Al in Fm-3m (+3.38% shear strain between [001] and [110]) was studied in r²SCAN, where its average distance from each atom to its closest neighbor equals 2.791 Å, its shortest Al–neighbor distance in the first coordination shell equals 2.791 Å and its distance from Al to its farthest first-shell neighbor equals 2.858 Å.